Calculated properties

CsLiSeO₃·2H₂O in Cm; r²SCAN; splitting of the top two valence bands: 0.42 eV
UCaBa₂O₆ in P2₁/c; r²SCAN; splitting of the top two valence bands: 0.00 eV
DyLi₂SbS₄ in P2/m; r²SCAN; splitting of the top two valence bands: 1.52 eV
SmDyEr2N4 in P2/m; r²SCAN; splitting of the top two valence bands: 0.00 eV
CsK2InP2 in Ibam; r2SCAN+rVV10; splitting of the top two valence bands: 0.01 eV
Al₂TeSeCl₂ in Cm; r2SCAN+rVV10; splitting of the top two valence bands: 0.14 eV
AlZnAsSe in R3m; r²SCAN; splitting of the top two valence bands: 0.00 eV
TmPr₂Tl₃Te₆ in C2/m; r2SCAN+rVV10; splitting of the top two valence bands: 0.89 eV
TiKRb₂OF₅ in I4mm; r²SCAN; splitting of the top two valence bands: 0.00 eV
Cs3AlAs2 in P21/c; r2SCAN+rVV10; splitting of the top two valence bands: 0.00 eV
RhCoTi₂Li₂Si₂ in P-4m2; r²SCAN; splitting of the top two valence bands: 0.09 eV
PdK₂C₂ in P-3m1; r²SCAN; splitting of the top two valence bands: 0.00 eV
TiAsO₄F in C2/c; r²SCAN; splitting of the top two valence bands: 0.18 eV
Li6TlNbO6 in R-3m; r²SCAN; splitting of the top two valence bands: 0.18 eV
AgDySe₂ in I4₁md; r²SCAN; splitting of the top two valence bands: 0.00 eV
goosecreekite (CaAl₂Si₆O₁₆·5H₂O); r²SCAN; splitting of the top two valence bands: 0.00 eV